First-principles data

formula, case, functional, remark, interatomic distance between the reacting hafnium and carbon atoms at the transition state [Å], interatomic distance between the reacting carbon and copper atoms at the transition state [Å]
clean (111) surface of copper, "reaction Hf(MeCp)2Me(OMe) → Hf(MeCp)2(OMe)* + Me* (Hf(MeCp)2Me(OMe) = methoxo(methyl)bis(methylcyclopentadienyl)hafnium) at a full inhibitor layer of 3-hexyne (bound by hexyne → C6H9* + ½ H2; 2.7 per nm²), A = 1.48 nm² per cell", r²SCAN+rVV10, "an unconfirmed saddle; the inhibitors move aside, over an unknown barrier", 3.44, 2.11